Computed values

rhombohedral NaScSe2 (R-3m, rhombohedral) by r2SCAN+rVV10 => net magnetization 0.00 μ_B/atom
tetragonal RbRh2As2 (I4/mmm, tetragonal) by r2SCAN+rVV10 => formation energy -0.69 eV atom⁻¹
Cu4AuSc5O10 (P-1) by DFT-HSE06 => calculated VBM–CBM gap 3.52 eV
monoclinic Mg4PtO6 (C2/m, monoclinic) by DFT-r2SCAN => net magnetization 0.00 μ_B/atom
tetragonal BaAg2S2 (I4_1/amd, tetragonal) by DFT-r2SCAN => formation energy -1.07 eV atom⁻¹
IrBe (Pm-3m), (110) surface by DFT-PBE => work function Φ 5.15 eV
CBr2(CN)2 system under study by r2SCAN-D4 => lattice energy (U) 63.4 kJ/mol, Vm 88.7 cm³/mol
YPdBi (P4/nmm) by r2SCAN+rVV10 => formation energy -0.92 eV atom⁻¹